| crystal | space group | system | method | electronic density of states near the Fermi level (within about 0.4 eV) [states/eV per atom] |
|---|---|---|---|---|
| Ti2Ni | Fd-3m, No. 227 | Ge(Ni) defect, on 1 of 8 sublattice sites | SOGGA | 1.352 |
| Sc6Ge2PS3 | C2/m, No. 12 | - | hybrid DFT (HSE06) | 0.181 |